{"formula": "fluorinated α-Al2O3(0001) with 10.2 F/nm²", "case": "ligand transfer F* + B(CH3)3 → CH3* + BF(CH3)2, which hands CH3 to a top Al atom (originally bonded to 2 O and 2 F), 1.37 nm² cell", "xc": "r²SCAN+rVV10", "remark": "this method missed its lab check on barriers; a more strongly bound state lies off this path; the starting site has a lower form", "overall barrier including desorption (largest rise from any state to a later one) [eV]": 0.50}